Computed values

- CH3CCHC(ads) on Ni2Al3(10-11) with Al termination: rev-vdW-DF2 (remark: this method missed its lab check) formation energy referenced to gas-phase CH4 and H2 3.59 eV